Calculated properties

| compound | space group | case | method | remark | result |
|---|---|---|---|---|---|
| orthorhombic MnCoPt2Pd2Ni2 | Pmmm, no. 47 | 2 + 2 superlattice | PBEsol | - | average distance between Co and its 12 nearest neighbours 2.628 Å |
| monoclinic InGaAl2P4 | Pm, no. 6 | 2 + 2 superlattice | HSE06@PBE | - | theoretical energy band gap 2.01 eV |
| monoclinic BaNi2As2 | C2/m, no. 12 | - | PET-OMat-S (machine-learned potential) | - | heat of formation -0.64 eV atom⁻¹ |
| tetragonal CoNiSi2Ge2 | P4mm, no. 99 | 1 + 1 superlattice | PBE | - | volume 14.2 Å³/atom |
| GaAlAs2 | Cm | - | PET-MAD-S 1.6 (machine-learned potential) | - | heat of formation -0.53 eV atom⁻¹ |
| tetragonal strontium digallide | I4_1/amd, no. 141 | - | PBE | - | volume 25.8 Å³/atom |
| trigonal WMoSe2S2 | P3m1, no. 156 | 2 + 2 superlattice | PBE+D3(BJ) | - | volume 18.5 Å³/atom |
| In2GaSb3 | I-4m2 | - | PBE | - | theoretical energy band gap 0.00 eV |
| VS2 | - | sheet, two layers, turned 180°, S over S | LDA | - | DOS near EF (about ±0.2 eV) 0.689 states/eV per atom |
| K2CdPbPSb | Pc | 2 + 2 superlattice | PBE | - | volume 36.1 Å³/atom |
| hexagonal PdPtAu2 | P-6m2, no. 187 | 1 + 1 superlattice | PET-OMat-S (machine-learned potential) | - | bulk modulus B0 166 GPa |
| PbGeSe2Te | - | sheet, two layers, parallel, Se over Pb | r2SCAN+SOC | - | DOS near EF (about ±0.2 eV) 0.594 states/eV per atom |
| monoclinic FeCoSb2PS | Pm, no. 6 | 2 + 2 superlattice | PBEsol | - | DOS near EF (about ±0.4 eV) 0.417 states/eV per atom; spin polarization near the Fermi level -18.30 %; largest single-site spin moment (m_max) 0.804 Bohr magnetons |
| GeSe | - | sheet, two layers, turned 180°, Ge over a hollow | LDA | doubtful | EA 4.67 eV |
| tetragonal HfZrSnSiO8 | I-4m2, no. 119 | 1 + 1 superlattice | r2SCAN | doubtful | hole effective mass mh* harmonically averaged over directions 3.655 m0 |
| Bi2SeTe2 | - | 2D sheet | PBE+D3(BJ) | - | theoretical energy band gap 0.94 eV |
| hexagonal MnNiGe | P63/mmc | - | revPBE | - | net magnetization 1.04 Bohr magnetons per atom |
| trigonal Mo2SSeTe2 | P3m1, no. 156 | - | PBE+D3(BJ) | - | volume 21.0 Å³/atom |
| tetragonal CoCu | P4/mmm, no. 123 | 1 + 1 superlattice | PBEsol | - | theoretical energy band gap 0.00 eV |
| hexagonal LuAuGe | P6_3mc, no. 186 | - | optB88-vdW | - | heat of formation -0.73 eV atom⁻¹ |
| hexagonal CoAg | P-6m2, no. 187 | - | PBEsol | - | net magnetization 0.89 Bohr magnetons per atom |
| trigonal CdHgS2 | P3m1, no. 156 | 1 + 1 superlattice | PBE | - | density 5.916 g/cm^3; nearest-neighbor distance averaged over all atoms 2.576 Å; lattice parameter a 4.219 Å; cell length c 6.866 Å; average distance between Cd and its 4 nearest neighbours 2.572 Å; average distance between Hg and its 4 nearest neighbours 2.590 Å |
| tetragonal In4P2SbAs | P-4m2, no. 115 | 1 + 1 superlattice | PET-OMat-S (machine-learned potential) | - | heat of formation -0.17 eV atom⁻¹ |
| orthorhombic Ta2Nb2C2TeS | Pmm2, no. 25 | 3 + 3 superlattice | PBEsol | doubtful: it includes the strain energy of another functional's geometry | heat of formation -0.35 eV atom⁻¹ |